Computed values

## SrMnIrO6 (P312, No. 149), absolute temperature 600 K
r²SCAN+U results
phonon frequency at 50% of cumulative κ_lat (grain size 100 nm): 73 1/cm
phonon frequency at 90% of cumulative κ_lat (grain size 100 nm): 218 1/cm

## Ba5Zn2(BO3)4F2 (C2/c, No. 15), holes in the valence band
r²SCAN+SOC results
remark: The holes are so heavy that they may hop rather than move in bands, which the calculation assumes
Seebeck coefficient at 600 K and a carrier concentration of 1e+18 cm⁻³: 785 μV/K
Seebeck coefficient at 600 K and a carrier concentration of 1e+19 cm⁻³: 587 μV/K
Seebeck coefficient at 600 K and a carrier concentration of 1e+20 cm⁻³: 389 μV/K
Seebeck coefficient at 600 K and a carrier concentration of 1e+21 cm⁻³: 197 μV/K

## ZnGeAsP (Cc, No. 9)
r2SCAN meta-GGA results
remark: signs depend on the cell's orientation
piezoelectric polarisation per unit strain, e31: 0.14 C/m2
piezoelectric polarisation per unit strain, e32: -0.14 C/m2
piezoelectric polarisation per unit strain, e33: 0.00 C/m2
piezoelectric polarisation per unit strain, e35: -0.01 C/m2

## Ag6TaF12 (R-3, No. 148)
r2SCAN meta-GGA results
remark: without LO-TO splitting
highest optical phonon frequency at Γ: 679 1/cm